Computed values

At the r2SCAN+U level, CrNdTeO6 (space group P-31c) shows a bulk/shear modulus ratio of 2.21, a compressional wave velocity of 6.45 km/s, a transverse sound velocity of 3.43 km/s, a vm of 3.83 km/s, a θD of 484 K and a lower limit of lattice thermal conductivity of 1.3 W/(m K).
According to r2SCAN+U, Cr5Sr9O18 (space group Cmc2_1) has a bulk/shear modulus ratio of 1.70, a compressional wave velocity of 6.43 km/s, a transverse sound velocity of 3.69 km/s, a vm of 4.10 km/s, a θD of 510 K and a lower limit of lattice thermal conductivity of 1.3 W/(m K).
At the r2SCAN+rVV10 level, orthorhombic AgCsCl2 shows a bulk/shear modulus ratio of 2.77, a compressional wave velocity of 2.92 km/s, a transverse sound velocity of 1.44 km/s, a vm of 1.61 km/s, a θD of 157 K and a lower limit of lattice thermal conductivity of 0.34 W/(m K).
According to r²SCAN, HfTi2Al5 (space group I4/mmm) (remark: metallic, and in good metals electrons carry most of the heat) has a bulk/shear modulus ratio of 1.37, a compressional wave velocity of 6.70 km/s, a transverse sound velocity of 4.08 km/s, a vm of 4.50 km/s, a θD of 528 K and a lower limit of lattice thermal conductivity of 1.3 W/(m K).